DFT results

tetragonal indium sulfide, antimony at the sulfur position (Sb<sub>S</sub>) (site 1 of 3), substituted fraction x = 1/24 by AM05 (remark: doubtful: it includes the strain energy of another functional's geometry) => energy of substitution 2.4 eV
ordered Hg<sub>0.5</sub>Zn<sub>0.5</sub>S in #31 by Stillinger-Weber (force field) => lowest Γ-point phonon frequency excluding acoustic modes (imaginary reported as negative) 58.74 cm⁻¹